First-principles data

Sn2Ge (space group P43212), temperature: 600; Boltzmann equation in PET-MAD, on a structure that the potential relaxed and DFT didn't; wave-like tunneling fraction of κL at 600 K from the Boltzmann transport equation with a machine learning potential 3.96 %; four-phonon scattering fraction for heat-carrying phonons at 600 K (BTE, MLIP) 18.6 %; cutoff MFP giving half of the total lattice thermal conductivity at 600 K by the BTE with a machine-learned force field 102.5 nm; BTE-calculated a-axis lattice thermal conductivity κL at T = 600 K using a machine learning potential (MLP) 2.72 W/m-K; MLIP-based phonon thermal conductivity in the b direction at 600 K from Boltzmann transport theory 2.72 W/m-K; MLIP-based BTE lattice thermal conductivity along c at 600 K 1.86 W/m-K
Ba7Sr2Al6O18 (space group Pnnm), temperature: 600; Boltzmann equation in PET-MAD, on a structure that the potential relaxed and DFT didn't; wave-like tunneling fraction of κL at 600 K from the Boltzmann transport equation with a machine learning potential 48.00 %; four-phonon scattering fraction for heat-carrying phonons at 600 K (BTE, MLIP) 11.0 %; cutoff MFP giving half of the total lattice thermal conductivity at 600 K by the BTE with a machine-learned force field 13.7 nm; BTE-calculated a-axis lattice thermal conductivity κL at T = 600 K using a machine learning potential (MLP) 1.11 W/m-K; MLIP-based phonon thermal conductivity in the b direction at 600 K from Boltzmann transport theory 1.23 W/m-K; MLIP-based BTE lattice thermal conductivity along c at 600 K 1.05 W/m-K
BeSi2O5 (space group P2/c), temperature: 600; Boltzmann equation in PET-MAD, on a structure that the potential relaxed and DFT didn't; wave-like tunneling fraction of κL at 600 K from the Boltzmann transport equation with a machine learning potential 38.77 %; four-phonon scattering fraction for heat-carrying phonons at 600 K (BTE, MLIP) 23.7 %; cutoff MFP giving half of the total lattice thermal conductivity at 600 K by the BTE with a machine-learned force field 2.7 nm; BTE-calculated a-axis lattice thermal conductivity κL at T = 600 K using a machine learning potential (MLP) 3.42 W/m-K; MLIP-based phonon thermal conductivity in the b direction at 600 K from Boltzmann transport theory 3.84 W/m-K; MLIP-based BTE lattice thermal conductivity along c at 600 K 2.95 W/m-K